Calculated properties

The neutral point defect Xeᵢ in Y₅Ge₃ [#193] (32-site supercell, μ_Ge at the Ge-rich limit) was studied in PET-OMAD-S (machine-learned potential), where its formation energy equals 3.7 eV.

A neutral O interstitial in Zr4O [R-3] (30-atom cell, Zr-rich) was studied in DFT-PBEsol, where its formation energy equals 0.3 eV.

The neutral point defect Oᵢ in ordered In₀.₅Ga₀.₅Se₀.₅Te₀.₅ [#156] (36-atom supercell, elemental reference states) was studied in DFT-PBEsol (remark: doubtful: it includes the strain energy of another functional's geometry), where its formation energy equals -1.8 eV.

The neutral point defect V_{Mg} in ordered Mg₀.₅Cd₀.₅O [#122] (32-atom supercell, elemental reference states) was studied in SCAN (remark: doubtful: it includes the strain energy of another functional's geometry), where its formation energy equals 9.2 eV.